DFT results

## CdZn$_3$Li$_4$As$_4$ (space group P-43m)
GGA-PBE results
directional harmonic mean hole mass ⟨1/m$_h$*⟩⁻¹: 0.080 m₀
Voigt–Reuss–Hill shear modulus: 36.85 GPa
E$_{Hill}$: 89.68 GPa
maximum zone-centre phonon frequency ω$_{max}$ of the modelled cell: 353.1 cm⁻¹
mixing enthalpy with respect to F-43m LiCdAs and F-43m LiZnAs: 6.389 meV per atom
Poisson's ratio from the Hill-averaged bulk and shear moduli: 0.217

## HfZrPtS6, neutral Hf vacancy in a sheet, 36-atom cell
vdW-DF2 results
electron affinity (EA): 6.47 eV